Calculated properties

formula & space group & theory & volume-normalised absorption cross-section of a small spherical particle in water over 400–700 nm [μm²/μm³] & volume-normalised absorption cross-section of a small spherical particle in water over 700–1350 nm [μm²/μm³] \\
\hline
MoFe$_{2}$Pt & I-4m2 & DFT-r2SCAN & 7.8 & 3.7 \\
Rh$_{4}$Pd$_{2}$In$_{2}$C & P4/mmm & DFT-r2SCAN & 18 & 3.6 \\
YMg$_{2}$Pt & Cmcm & DFT-r2SCAN & 24 & 5.8 \\
La$_{2}$Ir$_{5}$AlB$_{2}$ & P4/mbm & DFT-r2SCAN & 12 & 5.9 \\